Computed values

At the r2SCAN+rVV10 level, a surface W atom (bonded to 2 O and 10 W, and to O of the adsorbate; 1.1 Å below the adsorbate-free surface's top heavy atom) beside the adsorbed product of the step H2O → OH* + H* (H2O dissociates at a bond to H) on (110) surface of tungsten with a 2×1 superstructure of oxygen in threefold hollows at half-monolayer coverage (0.88 nm⁻² coverage) (remark: the product may have lower forms) shows a shortest bond length W-O of 2.03 Å, a longest bond length W-O of 2.09 Å, a shortest bond length W-W of 2.69 Å, a longest bond length W-W of 3.19 Å and a bond length W-O (to the adsorbate) of 2.27 Å.